Computed values

compound  space group  system  functional  remark  ΔE for the lowest-energy site swap of two unlike atoms [eV]
ScMn2  No. 63  -  DFT (r2SCAN)  -  1.48
SrMg3Ga2  No. 12  -  DFT (r2SCAN)  -  0.79
SbSiTe3  R-3  -  r2SCAN+rVV10  -  1.16
CaNiGe  No. 62  -  DFT (r2SCAN)  -  1.41
KLiSe  No. 129  -  DFT (r2SCAN)  -  1.98
CaCu5-type LaCu5  -  -  DFT (r2SCAN)  another defect is cheaper  3.09
LiMgSb  No. 186  -  r2SCAN+rVV10  -  0.47
Tb2FeCo3  No. 166  -  DFT (r2SCAN)  -  0.11
K2Mg3SnP4  No. 21  -  hybrid DFT (HSE06)  -  0.27
sigma-phase Nb2Pt  -  -  DFT (r2SCAN)  -  0.16
Ta4BeGe  No. 124  -  DFT (r2SCAN)  -  -0.19
Er2Au  No. 62  -  DFT (r2SCAN)  -  2.66
In2SbTe  P4/mmm  -  r2SCAN+rVV10  -  -0.09
V2FeB2  No. 127  -  DFT (r2SCAN)  -  1.26
ZrFe5Si3  No. 176  elements: metals  DFT (r2SCAN)  -  0.59
columbite calcium metaniobate  -  -  DFT (r2SCAN)  -  2.40